Calculated properties

When the ligand transfer O* + SO2Cl2 → O-SO2Cl* + Cl*, which hands Cl to a top Y atom (originally bonded to 5 O) on clean Y₂O₃(111) slab with the bixbyite structure (lateral cell area of 1.94 nm²) is calculated with transition-state theory on ωB97M-V//r2SCAN+rVV10 (remark: not checked against measurements; a barrierless path may exist; a higher saddle may lie on the way; the saddle covers only a later part of the step), the log10 of the surface reaction rate constant in s⁻¹ at 150 °C, from the adsorbed state is 8.6, the log10 of the surface reaction rate constant in s⁻¹ at 250 °C, from the adsorbed state is 9.4 and the log10 of the surface reaction rate constant in s⁻¹ at 350 °C, from the adsorbed state is 10.0.
When the Al_La–Ge_La center in hexagonal lanthanum(III) oxide (charge 0, spin 1/2, about C1 symmetry, nucleus: O with 5 La at 2.43 to 2.80 Å, 3.11 Å from the atom with the most spin, mean of 2 alike) is calculated with r2SCAN on HSE06 geometries (remark: this charge is never the stable one; in a test radical the isotropic part was over 25% off the all-electron value), the isotropic hyperfine parameter a for ¹⁷O is -14.0 MHz and the axial component of the ¹⁷O hyperfine tensor, (A∥ − A_iso)/2 is -5.31 MHz.
We ran HISS + transition-state theory with a kT/h prefactor on a regular bond between Si and O near the interface of HfO₂/SiO₂/Si(110) (1.0 Å into the amorphous SiO2 from interface 1, the upper (110) face of Si against SiO2, total charge 0, reaction: among the atoms of Si-O + H2O, a step that breaks O-H and forms O-H, O-Hf and Si-O) (remark: one path at one site in one model; a more direct path may be much lower; an end point may not be fully relaxed; may include a change elsewhere in the stack; not checked against measurements) and found that its log10 kf (kf in s⁻¹, ZPE-corrected) at 125 °C is 4.9, its log10 kf (kf in s⁻¹, ZPE-corrected) at 400 °C is 8.4, its log10 kr (s⁻¹, ZPE-corrected, T = 125 °C) is 9.4 and its log10 kr (s⁻¹, ZPE-corrected, T = 400 °C) is 11.1.
We ran DFT-r2SCAN on an O atom (bonded to 2 In and 2 Ga; 2.80 Å from the defect) at an O vacancy holding two H (charge 0; as two H on metals; the missing O was bonded to 3 Ga; nearest metals Ga at 1.9 Å, Ga at 2.3 Å, Ga at 2.4 Å, Ga at 2.9 Å and Ga at 3.0 Å) in amorphous In-Ga oxide (In:Ga = 1:2) (remark: such values missed their lab check; a learned potential made the glass) and found that its ¹⁷O NMR quadrupolar coupling parameter C_Q is 4.28 MHz and its ηQ is 0.50.